| crystal | system | functional | remark | energy of molecular adsorption, with negative values meaning bound [eV] |
|---|---|---|---|---|
| bare TiN(100) | MoO2Cl2 adsorbed on a full inhibitor layer of thiophene (bound by thiophene → C4H3S* + ½ H2; 3.9 per nm²), 1.78 nm² cell | optB88-vdW//r2SCAN+rVV10 | not checked against measurements; its electronic state is in doubt | -1.60 |
| amorphous SiO2 dried to 1.4 free OH per nm², with strained Si atoms exposed | MoCl5 adsorbed on a full inhibitor layer of aniline (bound by aniline → C6H6N* + H*; 1.4 per nm²), less one molecule per cell,, A = 1.45 nm² per cell | optB88-vdW//r2SCAN+rVV10 | not checked against measurements; one patch of a glass that a learned potential made; the slab has a lower form | -1.01 |
| bare W(110) | (diisopropylamino)silane adsorbed on a full inhibitor layer of (dimethylamino)trimethylsilane (bound by SiMe3(NMe2) → SiC5H14N* + ½ H2; 2.0 per nm²), 1.48 nm² cell | rev-vdW-DF2//r2SCAN+rVV10 | not checked against measurements; the inhibitors move aside, over an unknown barrier | -0.93 |
| a-HfO2 with a surface OH coverage of 6.7 per nm² | MoCl5 adsorbed on a full inhibitor layer of butylphosphonic acid (bound by BuPO3H2 + OH* → PC4H10O3* + H2O; 3.3 per nm²), A = 1.19 nm² per cell | HSE06-D3(BJ)//r2SCAN+rVV10 | not checked against measurements; one patch of a glass that a learned potential made; the adsorbed precursor has a lower state, perhaps behind a barrier | -0.70 |
| bare Ru(0001) | tricarbonyl(trimethylenemethane)ruthenium adsorbed on a full inhibitor layer of benzenethiol (bound by PhSH → C6H5* + S* + ½ H2; 1.9 per nm²), less one molecule per cell,, 1.57 nm² cell | rev-vdW-DF2//r2SCAN+rVV10 | not checked against measurements | -3.34 |
| amorphous Si3N4 with 4.3 NH2 and 4.3 NH per nm² | MoO2Cl2 adsorbed on a full inhibitor layer of dichlorodimethylsilane (bound by SiMe2Cl2 + H* → SiC2H6Cl* + HCl; 2.6 per nm²), less one molecule per cell,, 1.16 nm² cell | rev-vdW-DF2//r2SCAN+rVV10 | not checked against measurements; one patch of a glass that a learned potential made; the slab has a lower form | -1.06 |
| clean Mo(110) surface | bis(tert-butylimido)bis(dimethylamido)molybdenum adsorbed on a full inhibitor layer of acetic acid (bound by AcOH → C2H3O* + O* + ½ H2; 3.9 per nm²), less one molecule per cell,, A = 1.54 nm² per cell | rev-vdW-DF2//r2SCAN+rVV10 | not checked against measurements | -1.06 |
| a-Al2O3 with a surface OH coverage of 7.2 per nm² | dicarbonyl(cyclopentadienyl)cobalt adsorbed, A = 1.11 nm² per cell | r2SCAN+rVV10 | not checked against measurements; includes a surface proton's move; one patch of a glass that a learned potential made; the slab has a lower form | -0.93 |
| AlN(0001), with NH2 on three in four of the top Al atoms and NH3 on the rest | methoxo(methyl)bis(methylcyclopentadienyl)hafnium adsorbed, 1.00 nm² cell | ωB97M-V//r2SCAN+rVV10 | not checked against measurements; the polar slab has an unscreened field | -0.94 |
| clean Cu(111) surface | tricarbonyl(2,3-dimethylbutadiene)ruthenium adsorbed on a full inhibitor layer of acetylacetone (enol) (bound by Hacac → C5H7O2* + ½ H2; 2.7 per nm²), less one molecule per cell,, A = 1.48 nm² per cell | optB88-vdW//r2SCAN+rVV10 | not checked against measurements; the inhibitors move aside, over an unknown barrier | -1.15 |